DFT results

[Tersoff (force field)] Ge₅Si₇ in P3m1, #156, +2% strain along [1-100], no Poisson relaxation: energy relative to the unstrained cell = 4.300 meV/atom, uniaxial stress, positive in tension = 3.239 GPa
[MACE-MPA-0 (machine-learned potential)] In₂GeSiO₇ in Cm, #8, (100) biaxial strain, ε = +1.5% (remark: without LO-TO splitting): top optical phonon = 1002 cm⁻¹